## CuAu-ordered AlGaAs2, B_Ga defect, atomically ordered alloy
DD-RSH-CAM results
only thermodynamically stable charge state: 0.00 e

## indium(III) arsenide, Ar_i defect
r2SCAN+rVV10 with HSE06 band edges results
remark: a lower state may be missing; this method missed its lab check
only thermodynamically stable charge state: 0.00 e

## gallium(III) phosphide, In_Ga defect
DD-RSH-CAM results
only thermodynamically stable charge state: 0.00 e

## 4H-SiC [P63mc], Hf on Si's site, on the 2a site with 4 C neighbours at a mean 1.88 Å
HSE06 results
only thermodynamically stable charge state: 0.00 e

## α-germanium monotelluride, Ge-site vanadium
r2SCAN+rVV10 with HSE06 band edges results
remark: this method missed its lab check
only thermodynamically stable charge state: 0.00 e

## 3R-molybdenum(IV) sulfide, O_i defect
DD-RSH-CAM results
remark: a further charge may be stable; a lower state may be missing; this method missed its lab check
only thermodynamically stable charge state: 0.00 e

## cubic boron monoarsenide [F-43m, No. 216], Al_B defect
HSE06 results
only thermodynamically stable charge state: 0.00 e

## zinc-blende AlP [F-43m], Ga on Al's site
r2SCAN with HSE06 band edges results
only thermodynamically stable charge state: 0.00 e

## argutite (germanium oxide), Zr_Ge defect
HSE06 results
only thermodynamically stable charge state: 0.00 e

## ceria (cerium(IV) oxide), Ta_Ce defect
r2SCAN with HSE06 band edges results
remark: a further charge may be stable; this method missed its lab check
only thermodynamically stable charge state: 1 e

## aluminium arsenide, In_Al defect
DD-RSH-CAM results
only thermodynamically stable charge state: 0.00 e

## indium(III) nitride, Na_In defect
DD-RSH-CAM results
remark: a further charge may be stable; this method missed its lab check
only thermodynamically stable charge state: 0.00 e